At the PBEsol level, rhombohedral Co2In2Ni in R3m, #160 (on the lattice of Co2NiAl2) shows a lowest zone-center optical phonon frequency (negative if imaginary) of 184.6 cm⁻¹.
According to r2SCAN, monoclinic GePd5 in C2/m, #12 has a lowest zone-center optical phonon frequency (negative if imaginary) of 66.81 cm⁻¹.
At the HSE06 level, Sc2Se in I4/mmm (on the lattice of Sc2Te) shows a lowest zone-center optical phonon frequency (negative if imaginary) of 79.74 cm⁻¹.
At the HISS level, orthorhombic RhTa in Pmma, #51 (on the lattice of MoRh) (remark: doubtful: differences from other cells or methods may come from unequal k-meshes, smearings or other settings) shows a lowest zone-center optical phonon frequency (negative if imaginary) of 30.84 cm⁻¹.
According to HSE06, Co2Si in P-62m has a lowest zone-center optical phonon frequency (negative if imaginary) of 95.04 cm⁻¹.
According to PBEsol, BaCaCu2AsP in C2/m has a lowest zone-center optical phonon frequency (negative if imaginary) of 74.18 cm⁻¹.
According to r2SCAN, orthorhombic Ir5Tl in Cmmm, #65 has a lowest zone-center optical phonon frequency (negative if imaginary) of 70.73 cm⁻¹.
At the r2SCAN+D3(BJ) level, hexagonal W2O3 (tungsten(III) oxide) in P6_3/mmc, #194 shows a lowest zone-center optical phonon frequency (negative if imaginary) of -378.8 cm⁻¹.
According to PET-MAD-S 1.6+D3(BJ) (machine-learned potential), rhombohedral F (fluorine) in R-3m, #166 has a lowest zone-center optical phonon frequency (negative if imaginary) of 66.86 cm⁻¹.
At the r2SCAN level, trigonal RbRhS2 in P-3m1, #164 shows a lowest zone-center optical phonon frequency (negative if imaginary) of 75.81 cm⁻¹, an orientationally averaged electronic relative permittivity ε_r,∞ of 8.499 and a polarization-averaged long-wavelength refractive index of 2.915.
According to HSE12, LaSe2 in C2/m has a lowest zone-center optical phonon frequency (negative if imaginary) of 56.77 cm⁻¹.
According to r2SCAN, rhombohedral Al3CuNbW in R3m, #160 has a lowest zone-center optical phonon frequency (negative if imaginary) of 126.7 cm⁻¹.
According to MACE-MPA-0 (machine-learned potential), orthorhombic MoSi2Ti3 in Fmm2, #42 (+1% uniaxial strain along [010]) has a lowest zone-center optical phonon frequency (negative if imaginary) of 104.3 cm⁻¹.
At the EAM (force field) level, L10 AuCu (-1% uniaxial strain along [100]) shows a lowest zone-center optical phonon frequency (negative if imaginary) of 145.7 cm⁻¹.
According to rVV10, monoclinic HfNbSe8Zr2 in C2/m, #12 has a lowest zone-center optical phonon frequency (negative if imaginary) of 57.61 cm⁻¹.
At the r2SCAN level, MgHfPtZn in F-43m (+0.75% biaxial strain in the (001) plane) shows a lowest zone-center optical phonon frequency (negative if imaginary) of 93.17 cm⁻¹.
According to rVV10, tetragonal AuIn2SbTe2 in I-4m2, #119 has a lowest zone-center optical phonon frequency (negative if imaginary) of 13.70 cm⁻¹.
According to PBEsol, W3Fe5 in P4/mmm has a lowest zone-center optical phonon frequency (negative if imaginary) of 81.99 cm⁻¹.
According to r2SCAN, rhombohedral CdTiO3 (cadmium titanate) in R3c, #161 has a lowest zone-center optical phonon frequency (negative if imaginary) of 99.10 cm⁻¹, an orientationally averaged electronic relative permittivity ε_r,∞ of 5.676, a polarization-averaged long-wavelength refractive index of 2.382 and an optical birefringence (extraordinary minus ordinary) of -0.161.
At the r2SCAN level, hexagonal BaSi2 (barium disilicide) in P6/mmm, #191 (-3% biaxial strain in the (11-20) plane, other dimensions held) shows a lowest zone-center optical phonon frequency (negative if imaginary) of -73.86 cm⁻¹.
At the EAM (force field) level, hcp gold (-1% uniaxial strain along [11-20]) shows a lowest zone-center optical phonon frequency (negative if imaginary) of 45.86 cm⁻¹.
According to PET-OMat-S (machine-learned potential), orthorhombic Cs2HgI in Cmcm, #63 has a lowest zone-center optical phonon frequency (negative if imaginary) of 10.06 cm⁻¹.
At the PET-OMat-S (machine-learned potential) level, tetragonal In2SSn in I-42d, #122 (+2.25% uniaxial strain along [110]) shows a lowest zone-center optical phonon frequency (negative if imaginary) of 33.11 cm⁻¹.
According to GFN1-xTB (tight binding), orthorhombic Ge4SiSn in Imm2, #44 (at 3 GPa) has a lowest zone-center optical phonon frequency (negative if imaginary) of 25.53 cm⁻¹.
At the PBEsol level, Ti6ZrMoC4 in R3m shows a lowest zone-center optical phonon frequency (negative if imaginary) of 185.2 cm⁻¹, a phonon contribution to the basal-plane electrical resistivity at 300 K of 93.28 μΩ cm, a c-axis ρ_e-ph at 300 K of 94.27 μΩ cm, an electron-phonon coupling parameter of 0.491 and a conduction-electron mean free path at 300 K of 2.410 nm.
At the PBEsol+D3 level, rhombohedral AuBa2P in R-3m, #166 shows a lowest zone-center optical phonon frequency (negative if imaginary) of 66.52 cm⁻¹.
At the SevenNet-0 (machine-learned potential) level, cubic CdLaMgSc in F-43m, #216 shows a lowest zone-center optical phonon frequency (negative if imaginary) of 79.64 cm⁻¹.
According to PBEsol, tetragonal Co2GeNi2Si in P4mm, #99 (on the lattice of Pd2Ni2GeSi) has a lowest zone-center optical phonon frequency (negative if imaginary) of 61.60 cm⁻¹.
According to PBEsol, trigonal CGeO6Sn in P312, #149 has a lowest zone-center optical phonon frequency (negative if imaginary) of -471.1 cm⁻¹.
At the HISS level, CrZnAl2 in I-4m2 (on the lattice of WZnAl2) shows a lowest zone-center optical phonon frequency (negative if imaginary) of 168.7 cm⁻¹.
According to HSE06, rutile-type ruthenium(IV) oxide (+3% biaxial strain in the (110) plane, other dimensions held) has a lowest zone-center optical phonon frequency (negative if imaginary) of 197.2 cm⁻¹.
According to GFN1-xTB (tight binding), monoclinic ordered Sn0.125Si0.875 in Cm, #8 (+1.6% biaxial strain in the (001) plane) has a lowest zone-center optical phonon frequency (negative if imaginary) of 60.19 cm⁻¹.